{"compound": "orthorhombic MnCoSb₃", "space_group": "Cmmm", "method": "PET-OMat-S (machine-learned potential)", "remark": "doubtful: it includes the strain energy of another functional's geometry", "formation energy [eV per atom]": -0.02}
{"compound": "cubic SrTiO₃", "system": "+1.2% biaxial strain in the (111) plane", "method": "rigid-ion Morse (force field)", "E_strain [meV atom⁻¹]": 3.988, "average in-plane stress (tensile positive) [GPa]": 4.319}